First-principles data

* CsCl-type TlCl(100)/cubic C(100): r2SCAN+rVV10 shortest distance across 2.21 Å
* monoclinic NbAs₂(001)/orthorhombic AlGaN₂(110) [wurtzite (10-10)], lattice match 3: r2SCAN+rVV10 shortest distance across 2.10 Å, interface dipole -0.140 eV
* I4/mmm TiAl3(101) on P21/c ZrO2(11-1): r2SCAN+rVV10 shortest distance across 1.82 Å, interface dipole 0.652 eV
* fcc Al(100)/tetragonal CdZnTe₂(100) [zincblende (110)], lattice match 3: r2SCAN+rVV10 shortest distance across 2.67 Å, interface dipole -0.261 eV
* cubic AuZn(100)/hexagonal AlN(10-10), lattice match 2: r2SCAN+rVV10 shortest distance across 1.97 Å, interface dipole -0.0967 eV
* hexagonal Ti(0001)/tetragonal HfO₂(100), lattice match 4: r2SCAN+rVV10 shortest distance across 1.98 Å, interface dipole 2.77 eV
* rhombohedral LaAlO₃(01-12)/rock-salt TmN(100): r2SCAN+rVV10 shortest distance across 2.19 Å
* Fm-3m TiC(100) on Fd-3m Ge(100): r2SCAN+rVV10 shortest distance across 1.99 Å, interface dipole 0.243 eV